diffusion of the interstitial O along the coincidence interface of B20 CoSi(001) with Ti-terminated TiN(111), periodic interface cell with 6:15 surface cells, 0° between the lattices, TiN strain 1.5% × -2.4%
functional: RPBE
remark: the same calculation in r2SCAN missed its lab check; an idealized interface; not relaxed in its magnetic state; the interface was relaxed in a higher electronic state
segregation energy of the defect from the CoSi lattice interior (negative = trapped at the boundary): -3.76 eV